DFT results

r2SCAN+rVV10 predicts that the etch step (*O)SiF3 + HF(g) → *OH + SiF4(g) (HF breaking the last Si-O back bond; once the site has reacted with 2 HF) on amorphous SiO2 surface with an OH density of 4.1 nm⁻² (1.45 nm² cell, Si site starting with 1.57, 1.57 and 1.57 Å bonds to F and one 1.59 Å bond to O) (remark: not checked against measurements; one patch of a glass that a learned potential made; one site of one small amorphous model; the surface is metastable, as it has a lower form) has an initial-state adsorption energy E_ads (negative values indicate binding) of -0.81 eV, a net reaction energy including product desorption, relative to the separated reactants of 0.05 eV, an energy of reaction at the most favorable site found, from isolated reactants to desorbed products of -0.13 eV and a ΔE_rxn (separated reactants → adsorbed products, before desorption) of -0.38 eV. rev-vdW-DF2 predicts that the loss of one I atom from adsorbed RhI3 to the Al/Rh-terminated RhAl(110) surface, leaving RhI2* and I* (remark: this method missed its lab check) has a barrier height from the adsorbed reactant to the transition state of 0.09 eV and an energy of the activated complex relative to the reactant in the gas phase of -6.14 eV. r2SCAN+rVV10 predicts that a C atom (bonded to 3 H and N; one of 3 alike) of intact adsorbed NMe3 on adsorbate-free W(110) (adsorbate coverage of 0.88 per nm²) has a d_min(C–H) of 1.09 angstrom, a maximum bond distance r_max(C–H) of 1.10 angstrom, a length of the C–N bond of 1.48 angstrom and a height above the topmost non-hydrogen atom of the adsorbate-free surface of 3.0 angstrom. transition-state theory on r2SCAN+rVV10 gives the reaction O-InMe2* + H2O → O-InMe(OH)* + CH4 (co-reactant's ligand exchange; following O-H* + InMe3 → O-InMe2* + CH4; the grafted In is bonded to one O and one OH of the surface) on hydroxylated rutile-phase SnO2(110) bearing 4.7 terminal and 4.7 bridging OH groups per nm² (1.29 nm² surface cell) (remark: this method missed its lab check on barriers; a lower path may exist; sensitive to the slab's thickness) a log10 of the gas-surface reaction rate in s⁻¹ per free site at a reactant gas pressure of 1 Torr and 100 °C of -0.8, a log10 of the gas-surface reaction rate in s⁻¹ per free site at a reactant gas pressure of 1 Torr and 200 °C of -0.1, a log10 of the gas-surface reaction rate in s⁻¹ per free site at a reactant gas pressure of 1 Torr and 300 °C of 0.4, a log10 of the gas-surface reaction rate in s⁻¹ per free site at a reactant gas pressure of 1 Torr and 400 °C of 0.7, a lg(k/s⁻¹), adsorbed state → TS, at 100 °C of 0.5 and a lg(k/s⁻¹), adsorbed state → TS, at 200 °C of 3.3. r2SCAN meta-GGA predicts that the recoil ejection of OH from the surface of hydroxylated α-Al2O3(1-102), with 4.1 terminal OH and 4.1 bridging OH per nm² (center-of-mass impulse on OH along the outward normal, with its O atom 0.75 Å below the highest atom and 1 O-Al bond to the substrate, cell area 1.22 nm², T = 0 K) has an O–Al distance (bond to the surface, before recoil) of 1.79 angstrom, a O-H bond length within the group (before the kick) of 0.96 Å, a net Bader charge on the group before the kick of -0.81 e, an initial Bader charge of the O recoil atom of -1.43 e and a mean Bader charge on the bonded Al neighbors before the kick of 2.52 e. r2SCAN+rVV10 gives AlMe3 on the 2×1-reconstructed Si(100) surface, Br-terminated with one Br on each dimer atom (not dissociated, surface concentration 0.85E14 cm-2) (remark: at best metastable, as a reacted form is lower in r2SCAN+rVV10) a net Bader charge of the adsorbate of -0.01 e and a ΔE_vac on adsorption of 0.20 eV. B2GP-PLYP-D3(BJ)//ωB97X-D3(BJ) predicts that the gas-phase dissociation Si(OH)(OEt)2 → Si(OH)(OEt) + OEt (remark: not checked against measurements; a structure keeps a stray imaginary mode) has a BDE(0 K) of 2.85 eV. r2SCAN meta-GGA predicts that a freestanding 0.67 nm thick membrane with (110) surface orientation, made of Mo [Im-3m] (slab of 3 atomic layers, ordered N adlayer (7.1 atoms/nm²) on the top surface) has an adsorbate height h_N measured from the film's topmost atom of 1.01 angstrom and a minimum distance between adsorbed N and its nearest Mo neighbor of 1.95 angstrom. r2SCAN meta-GGA gives a Ga atom (neighbours O at 1.87, 1.92, 1.98, 1.99 and 2.06 Å; nearest metal In at 3.00 Å; 4.92 Å from the defect) at an O vacancy (charge +1; the missing O was bonded to 1 In, 1 Ga and 2 Zn; nearest metals Ga at 1.8 Å, In at 2.1 Å, Zn at 2.3 Å, Zn at 2.5 Å and In at 3.6 Å) in amorphous InGaZnO4 (cooled at 270 K/ps) (remark: not checked against measurements; a learned potential made the glass; this method's Ga and In couplings were 30 to 70% too small in two measured radicals; the isotropic part lacks core polarization; this form is never the stable one in HSE06) an A_iso(⁶⁹Ga) of 81.2 MHz, a principal value of A(⁶⁹Ga) with the smallest magnitude of 78.4 MHz, a ⁶⁹Ga hyperfine coupling Ayy (intermediate-magnitude principal value) of 78.6 MHz and a largest-magnitude principal value of the ⁶⁹Ga hyperfine tensor of 86.7 MHz. r2SCAN meta-GGA gives a pair of substitutional W and S atoms on the Cu sublattice of Cu [Fm-3m] (supercell of 108 sites, relaxed pair distance 5.02 Å, unrelaxed 5.05 Å, 1 shared host neighbour) a relaxation volume difference ΔΩ_rel (pair minus sum of isolated defects) of -0.1 Å3, a maximum displacement d_max of the host atoms of 0.05 angstrom, a net Bader charge of tungsten of 0.56 e, a d_min(W-Cu) of 2.55 angstrom, a displacement of W from the ideal lattice site of 0.00 angstrom and a net Bader charge of sulfur of -0.76 e. rev-vdW-DF2//r2SCAN+rVV10 predicts that EtOH adsorbed on Si0.5Ge0.5(100), with OH on each dimer's Si and H on its Ge, on alternate sides of the row (not dissociated, surface concentration 0.82E14 cm-2) (remark: not checked against measurements; one random arrangement of the alloy) has an electronic adsorption energy ΔE_ads, exothermic negative of -0.71 eV. HSE06 hybrid DFT gives Sc-substituted wurtzite AlN (25% of all cation sites) with substitution limited to every second c-plane cation layer (Al36Sc12N48 cell at its equilibrium lattice parameters) (remark: the same calculation in r2SCAN+rVV10 missed its lab check) an electromechanical coupling coefficient k_t² of 12.1 %. DFT (PBEsol) predicts that the polar Pca2₁ phase of HfO2 with 6.25 cat.% La and 6.25 cat.% Nb (σ = 0, Hf28La2Nb2O64 SQS (one configuration), homogeneous P reversal through Pbcm, O anions traversing the metal planes) (remark: not checked against measurements) has an activation barrier for ferroelectric switching of 147.3 meV per formula unit, an energy difference between the reversed and initial states at fixed dopant positions of 2.0 meV per formula unit and a ferroelectric polarization Ps along c, half of the total reversal 2P_s of 68.1 μC/cm². r2SCAN+rVV10//rev-vdW-DF2 predicts that the elementary step CH2CH2CHC* + * → CHCH2CHC* + H* on Ru(0001) (remark: not checked against measurements) has an energy of reaction with all species adsorbed separately of -0.37 eV. r2SCAN meta-GGA gives an O atom (bonded to 2 In and 2 Ga; 2.92 Å from the defect) at an O vacancy (charge 0; the missing O was bonded to 3 In and 1 Zn; nearest metals In at 1.9 Å, In at 2.2 Å, Zn at 2.3 Å, In at 2.3 Å and Zn at 3.2 Å) in amorphous oxide with a metal composition of In:Ga:Zn = 4:2:3 (remark: not checked against measurements; a learned potential made the glass; it may ionize in a larger cell; with the core hole its sign may differ) an initial-state ΔBE(O 1s) vs. the O mean in the defect-free film of 0.22 eV and an initial-state O 1s core-level shift (CLS) from the same atom's binding energy in the pristine structure of 0.03 eV. r2SCAN meta-GGA predicts that a Ga atom (bonded to 4 O; 3.42 Å from the defect) at an O vacancy holding one H (charge -1; as H on metal; the missing O was bonded to 2 In and 1 Ga; nearest metals Ga at 1.5 Å, In at 2.0 Å, In at 2.4 Å, Ga at 3.0 Å and Ga at 3.4 Å) in a-InGaO (In:Ga = 1:2) (remark: such values missed their lab check; a learned potential made the glass; metals trap two of the electrons, and in HSE06 such forms are almost never as stable as charge +1) has a ⁷¹Ga quadrupole coupling constant (C_Q) of -18.9 MHz and a quadrupolar asymmetry parameter ηQ of 0.57.